Calculated properties

Calculations on the initial uptake of tricarbonyl(2,3-dimethylbutadiene)ruthenium with no inhibitor on TiN(111), with a full layer of F in the places of the next N versus methylated amorphous SiO2 (a model of SiOCH), with 2.8 Si-CH3 and 1.4 OH per nm² (under 10 Pa of precursor) with transition-state theory on optB88-vdW//r2SCAN+rVV10 (no better than guessing on published processes) (remark: r2SCAN+rVV10 missed its lab check on sticking probabilities; first steps on ideal surfaces, not a film's selectivity; one patch of a glass that a learned potential made; the slab may have a lower form; this approach missed its lab check on selectivity; uptake on F-covered TiN may be too high; uptake on SiOCH may be too low) yield a log10 of the uptake rate on F-covered TiN over that on SiOCH (150 °C) of -5.5.